MnPdAuIn (F-43m) was studied in r2SCAN, where its D(E_F) equals 0.36 per eV per atom.
Within r2SCAN, Ce2UOs3 (R-3m) is found to have an interband imaginary permittivity ε″ at 3 eV of 28 and an interband imaginary permittivity ε″ at 5 eV of 13.
Within r2SCAN, monoclinic Ba2MgSi2O7 is found to have a K/μ of 2.22, a v_l of 5.50 km/s, a shear-wave speed c_s of 2.92 km/s, a mean sound velocity v_m of 3.26 km/s, a Debye temperature of 395 K and a κ_L,min of 1.0 W/m-K.
O′3-type Na3Co2SbO6 was studied in r2SCAN+U shifted to the HSE06 gap, where its refractive index along c* at a wavelength of 589 nm equals 1.81, its refractive index along the b axis at 589 nm equals 1.93 and its refractive index for 589 nm light polarised parallel to the a-axis equals 1.93.
ZnV2O4 (Cm) was studied in r2SCAN+U shifted to the HSE06 gap, where its refractive index at 56° from [001] at a wavelength of 589 nm equals 2.17, its refractive index n at 22° from [100] (λ = 589 nm) equals 2.24 and its refractive index along the b axis at 589 nm equals 2.30.
the calcium gallium chloride CaGa2Cl8 (No. 15) was studied in r2SCAN+rVV10, where its EFG V_zz (Ca) equals -0.86 ×10²¹ V/m², its η_Q(Ca) equals 0.74, its absolute value of the nuclear quadrupole coupling constant of calcium equals 0.851 MHz, its frequency of the uppermost Ca NQR line equals 0.172 MHz, its EFG V_zz (Ga) equals -1.38 ×10²¹ V/m² and its η_Q(Ga) equals 0.71.
Within r2SCAN, the sodium rhenium oxide NaReO4 (No. 88) is found to have an electron effective mass for density of states calculations of 3.3 m_e, a conduction-band effective DOS at 300 K of 1.5e+20 cm^-3, a spacing of the two lowest CBs of 0.24 eV, an effective mass of a hole (m*_h) of 4.5 m_e, a hole density-of-states effective mass of 7.6 m_e and an effective density of states for holes at T = 300 K of 5.3e+20 cm^-3.
Within r2SCAN+rVV10, InBr2Cl (No. 8) is found to have an occupied Cl 3p band centre relative to the VBM of -1.80 eV.